{"compound": "V3CrO8", "space_group": "Cmmm, #65", "system": "+1.5% (001) biaxial strain, out-of-plane dimension fixed", "method": "PBEsol", "net magnetization [μB per atom]": 0.41}